DFT results

Compound; Case; Theory; Energy barrier for the surface reaction from the adsorbed initial state [eV]; Ea of the reverse step, with the products adsorbed apart as the reference [eV]
reaction H2O2* → 2 OH* on Rh(111) precovered with 2.5 Me-amd per nm²; 1.57 nm² cell, Me-amd: N,N'-dimethylacetamidinate; RPBE//rev-vdW-DF2; 0.24; 2.56